First-principles data

At the PBEsol level, the (001) facet of ordered Zr0.2Ti0.8N (Immm) (22.8 Å slab) shows a work function of 3.04 eV.